Calculated properties

crystal  symmetry  measured  theory  remark  result
Ni15MnO16  P-1  -  r2SCAN+U  -  maximum local moment m_max 4.15 Bohr magnetons; magnetisation μ0M 0.00 T; energy of the lowest non-ferromagnetic order relative to the ferromagnetic state -105 meV per magnetic atom
Ba2In2O5  Pnma, #62  -  r2SCAN+U  -  magnetic moment per atom 0.00 μ_B/atom
NaCuCdSiSe4  I-4, #82  -  r2SCAN+rVV10  -  calculated density 4.65 g cm⁻³; formation energy with respect to competing phases 22 meV per atom; cohesive energy 3.46 eV atom⁻¹
MgZn3TeS3  P3m1, #156  -  r2SCAN+rVV10  -  G 27 GPa; E-modulus 71 GPa
ScRh5In4  C2/m, #12  -  r²SCAN  -  atomic volume 16.4 Å³ per atom
HfBe2  P6/mmm, #191  density = 8.322 g/cm³ (X-ray density)  r²SCAN  -  calculated density 8.34 g cm⁻³; formation energy with respect to competing phases 2 meV per atom; cohesive energy 4.88 eV atom⁻¹; DOS at EF 0.49 per eV per atom
ErZnAl  P63mc  -  r²SCAN  4f moments left out  magnetic moment per atom 0.00 μ_B/atom
ZrW2N4  Pnnm  -  HSE  -  theoretical band gap 0.00 eV
Hf7Au6Al2N5  Cm, #8  -  r²SCAN  -  G 57 GPa; E-modulus 152 GPa
ScVO3  Pnma  -  r2SCAN+U  -  G 82 GPa; E-modulus 217 GPa
K2W7S16  Pc, #7  -  r2SCAN+rVV10  -  G 16 GPa; E-modulus 40 GPa
(111)-oriented TaWB2 surface  Pmmn, #59  -  r²SCAN  on (111), next to Ta, at a higher saddle than the lowest, with the bond at 1.21 Å  transition-state energy ETS for dissociative adsorption of N2 (r²SCAN) 0.03 eV